DFT results

According to r2SCAN, ScFe6Ge6 [Cmcm, No. 63] has a Sc-3d N(EF) per eV per Sc atom of 0.70, a Fe-3d N(EF) per eV per Fe atom of 0.48, a Ge-4s N(EF) per eV per Ge atom of 0.034 and a Ge-4p N(EF) per eV per Ge atom of 0.15.

At the HSE06 level, Ag6PuF12 [R-3, No. 148] shows a computed Eg (one spin channel) of 3.84 eV.

At the r2SCAN level, Y3GeSe2 [Immm, No. 71] shows a small-sphere absorption in water over the 400–700 nm range of 14 μm²/μm³ and a small-sphere absorption in water over the 700–1350 nm range of 15 μm²/μm³.

At the r2SCAN+rVV10 level, RbLiAcCl5 [C2/c] shows an electron occupation of the 4p subshell per rubidium atom of 6.0, a Rb 4p-band center vs. VBM (occupied states) of -8.07 eV, an electron occupation of the 6d subshell per actinium atom of 1.5, an electron occupation of the 5f subshell per actinium atom of 0.5, an Ac 5f-band center vs. VBM (occupied states) of -0.77 eV and an electron occupation of the 3p subshell per chlorine atom of 5.5.

At the r2SCAN level, VCo4Al5 [P4/mmm, No. 123] shows an electron occupation of the 3d subshell per vanadium atom of 4.0, a vanadium 3d band centre (filled states only, Fermi level at zero) of -1.69 eV, an electron occupation of the 3d subshell per cobalt atom of 8.1, a cobalt 3d band centre (filled states only, Fermi level at zero) of -2.06 eV, an electron occupation of the 3p subshell per aluminum atom of 2.3 and an aluminum 3p band centre (filled states only, Fermi level at zero) of -4.26 eV.

At the r2SCAN+rVV10 shifted to the HSE06 gap level, NaAuBr4 [P2_1/c, No. 14] shows a computed absorption onset energy minus bandgap of 0.22 eV, a lowest photon energy with direct absorption coefficient α_dir ≥ 10 μm⁻¹ of 2.59 eV, a direct contribution to the absorption coefficient at 589 nm of 0.16 per μm and an ideal PCE at 0.5 μm absorber thickness (direct transitions only) of 16.9 %.

According to r2SCAN+U+rVV10, CsKCo2Br6 [C2/c] has a maximum sphere-projected spin moment of 2.59 μB, an average spin splitting in the highest 1 eV of occupied states of 0.018 eV and a splitting between spin-up and spin-down bands averaged over the bottom 1 eV of empty states of 0.007 eV.

At the r2SCAN+rVV10 level, Yb2(C3H2O6)3·6H2O [R32, No. 155] shows a shortest H–O bond length of 0.97 Å, a shortest C–O bond length of 1.25 Å and a shortest Yb–O bond length of 2.29 Å.

At the r2SCAN+U level, CoPO4 [C222_1, No. 20] shows an electron effective mass of 12.00 m0.

According to HSE06, GdAcV2O8 [I-4m2, No. 119] has a computed smallest valence-to-conduction band separation at the same k-point of 4.57 eV and a computed electronic band gap Eg with SOC included of 4.41 eV.

According to r2SCAN, TiIr6Al5 [Immm] has a computed band gap of 0.00 eV.

According to r2SCAN, Ca4Ni13C4 [Cmmm, No. 65] has an electron occupation of the 3d subshell per nickel atom of 8.9, a nickel 3d band centre (filled states only, Fermi level at zero) of -1.86 eV, an electron occupation of the 2p subshell per carbon atom of 3.6 and a carbon 2p band centre (filled states only, Fermi level at zero) of -5.22 eV.